DFT results

| crystal | symmetry | system | theory | remark | result |
|---|---|---|---|---|---|
| wurtzite gallium(III) nitride | P63mc, No. 186 | N vacancy neighboring substitutional Be on the Ga site, charge +2, Cs symmetry, local vibrational mode: the 2nd highest of 5 | PBEsol at r2SCAN's lattice | - | ν_harm 786 cm-1 |
| SiO2/Si(111) stack | - | O atom (bonded to 2 Si at 1.62 to 1.67 Å with an angle of 137°; 3.2 Å from the defect's centre; 0.8 Å into the amorphous SiO2 from the interface) at interstitial H (charge -1; 2.4 Å into the amorphous SiO2 from the interface) in a stack | PBEsol ΔSCF on HSE06 geometries | atoms' shifts narrowly missed their lab check; one small model of the interface; a bond of the stack has broken | O 1s core-level shift (CLS) referenced to the same atom in the defect-free cell -0.30 eV; initial-state contribution to the O 1s core-level shift relative to the same atom without the defect -0.30 eV; core-hole screening contribution to the O 1s shift with respect to the same atom in the absence of the defect 0.00 eV |
| polar orthorhombic (Pca21) Hf0.5Zr0.5O2 with La on 6.25% of the cation sites and H on 3.12% of the anion sites | - | cell and ions relaxed to zero stress, single Hf15Zr15La2O62H2 SQS cell, single-domain state, 1 along the long axis, 3 along P measured from the fluorite phase | DFT-LDA | not checked against measurements | stiffness coefficient C11 383 GPa; stiffness coefficient C22 377 GPa; stiffness coefficient C33 363 GPa; stiffness coefficient C23 132 GPa; stiffness coefficient C13 126 GPa; stiffness coefficient C12 160 GPa |
| antimony interstitial in amorphous La2O3 | - | charge state +1, averaged over the lowest-energy site in each cell | r²SCAN | this method missed its lab check; a learned potential made the glass | separation of the antimony atom from its closest neighbor 2.01 Å |